cubic ZrO2 (space group Fm-3m)
functional: DFT (PBEsol)
hole mass (harmonic mean over directions): 0.698 m_e

Ga2In2P3As (space group R3m), +3% biaxial strain in the (0001) plane
functional: DFT (PBEsol)
strain normal to the (0001) plane: -1.535 %

Sn2Si3Ge5 (space group R3m)
functional: PET-OMat-S (machine-learned potential)
remark: without LO-TO splitting
top optical phonon: 380 cm-1

CsLaS2 (space group R-3m), +2% biaxial strain in the (0001) plane
functional: r²SCAN+SOC
computed smallest direct gap: 2.917 eV

vanadium monoxide (space group I-4m2), on the lattice of FeO
functional: r²SCAN+rVV10
density of states within about 0.4 eV of the Fermi level: 0.530 states/eV per atom
largest spin moment on one atom: 1.303 μB

CsCl-type PdMg (space group Pm-3m)
functional: DFT (PBE)
density of states within about 0.2 eV of the Fermi level: 0.430 states/eV per atom

Sc4PO4Cl (space group C2/m)
functional: DFT (PBE)
mean distance from the Sc site to its first shell of neighbours: 2.114 Å

SrPbZr2O6 (strontium lead zirconium oxide) (space group I-42m)
functional: DFT (PBE)
energy of formation: -2.88 eV/atom